{"compound": "gaseous AlFBr⁺", "system": "singlet, cation of: bromofluoroaluminium", "method": "ωB97X-D3(BJ)", "zero-point energy [eV]": 0.109}
{"compound": "gaseous GaMe(OiPr)", "system": "name: isopropoxo(methyl)gallium", "method": "ωB97X-D3(BJ)", "zero-point energy [eV]": 3.639}
{"compound": "gaseous In(O2CH)3", "system": "name: tris(formato)indium", "method": "ωB97X-D3(BJ)", "zero-point energy [eV]": 1.969}
{"compound": "gaseous YCl2I⁺", "system": "doublet, cation of: dichloroiodoyttrium", "method": "ωB97X-D3(BJ)", "zero-point energy [eV]": 0.075}